Calculations on CaBe₂Zn₉ (space group No. 141) with r2SCAN with the coupling to phonons yield a γ (r2SCAN) of 5.93 mJ/(mol K²).
With r2SCAN+rVV10, we obtain for Ga3AsS3 (space group Cm) a volume of 22.1 A^3/atom.
Calculations on BiSbSe₃S (space group No. 8) (temperature: 600, bands: hse06, carriers: electrons, doping: 19) with perturbation theory (r2SCAN) yield a high-frequency dielectric constant ε∞ used in the AMSET calculation of 13.8.
With r2SCAN+rVV10, we obtain for KHg₂NbMo₂Te₂Se₄ (space group No. 63) a heat of formation of -0.68 eV per atom.
With r²SCAN, we obtain for KZn₁₂Al (space group No. 226) a heat of formation of -0.08 eV per atom.
With r2SCAN+U, we obtain for TiTaVO₆ (space group No. 109) (remark: the magnetic order is undecided) a maximum atomic magnetic moment μ_max of 1.53 μB, a μ_0M_s of 0.24 T and a magnetic energy difference ΔE = E_other − EFM (lowest-energy other order) of 0.0 meV per magnetic atom.
With r²SCAN, we obtain for HgZn₂Se₃ (space group No. 36) a net spin moment of 0.00 μ_B/atom.
With r²SCAN, we obtain for IrSn₄ (10-11) (space group No. 152) a work function φ of 4.22 eV.
Calculations on MgGa₁₂O₁₉ (space group No. 148) (temperature: 300) with Boltzmann equation in r2SCAN yield a r2SCAN BTE lattice thermal conductivity at room temperature, averaged over x, y and z of 6.99 W m⁻¹ K⁻¹, a smallest principal value of the lattice thermal conductivity tensor at room temperature calculated with the r²SCAN functional of 6.90 W m⁻¹ K⁻¹, a r2SCAN Boltzmann-transport lattice thermal conductivity anisotropy (highest/lowest direction) at room temperature of 1.03, a mean relative phonon linewidth at room temperature (BTE, r2SCAN) of 1.63 % and a proportion of κL due to wave-like phonon tunnelling at room temperature (Boltzmann equation, r2SCAN) of 8.95 %.
Calculations on K₂NiP₂ (space group No. 63) (temperature: 300) with r²SCAN yield a c-axis phonon thermal conductivity κph at room temperature (Boltzmann transport equation, r²SCAN meta-GGA) of 2.26 W m⁻¹ K⁻¹.
Calculations on LiIn₃AlGeSb₃ (space group No. 8) with r²SCAN yield a crystal density of 5.16 g/cm3, a formation energy with respect to competing phases of 31 meV per atom and a crystal binding energy relative to isolated atoms of 2.90 eV per atom.
With r2SCAN, from the optical spectrum, we obtain for KWN₂ (space group No. 129) a plasma frequency ωp of the free electrons of 2.64 eV.
With HSE06, we obtain for half-Heusler TaIrSn (temperature: 300) a lattice thermal conductivity along the most conductive direction at room temperature from the Boltzmann transport equation with HSE06 of 23.31 W m⁻¹ K⁻¹, a κL,avg (300 K, isotopically pure, BTE, HSE06) of 23.80 W m⁻¹ K⁻¹, a fraction of the scattering of heat-carrying phonons arising from four-phonon (4ph) processes in an HSE06 Boltzmann transport calculation at room temperature of 5.0 %, a MFP below which phonons contribute 50% of κ_lat at room temperature (HSE06, BTE) of 68.5 nm, a BTE-calculated a-axis lattice thermal conductivity κL at room temperature at the HSE06 level of 23.31 W m⁻¹ K⁻¹ and a bb component of the lattice thermal conductivity tensor at room temperature (BTE with HSE06 force constants) of 23.31 W m⁻¹ K⁻¹.
With r2SCAN+rVV10, we obtain for RbBaP (space group P63/mmc) a heat of formation of -0.89 eV per atom.
With HSE06, we obtain for Na₃Al₃W₂O₁₂ (space group No. 230) a theoretical band-gap energy of 4.60 eV.
Calculations on Zr₄O₇F (space group No. 215) with r²SCAN (remark: the magnetic order is undecided) yield a net spin moment of 0.08 μ_B/atom.
Calculations on Sc₂NbCo₂ (space group No. 71) with r²SCAN yield a B0 of 114 GPa.
Calculations on Mg₄P₆ON₁₂ (space group No. 217) with HSE06 yield a theoretical band-gap energy of 5.31 eV.
With r2SCAN+rVV10, we obtain for MgIn₂SnAs₄ (space group No. 121) a heat of formation of -0.38 eV per atom.
Calculations on Hf₃ZrC₄ (space group No. 221) with r²SCAN yield a B0 of 242 GPa.
With r2SCANh, we obtain for BaCaCd₂Sn₂P₄ (space group No. 160) a net spin moment of 0.00 μ_B/atom.
Calculations on VMoMn₂Si₂ (space group No. 189) with r²SCAN yield a maximum atomic magnetic moment μ_max of 2.74 μB, a μ_0M_s of 0.00 T and a magnitude of the spin polarisation P at the Fermi energy of 0.00 %.
With HSEsol, we obtain for GdBiFe₂O₆ (space group No. 31) (remark: the magnetic order is undecided) a net spin moment of 0.00 μ_B/atom.
With r²SCAN, we obtain for Pb₃MoO₆ (001) (space group No. 2) an ionisation energy of 6.94 eV.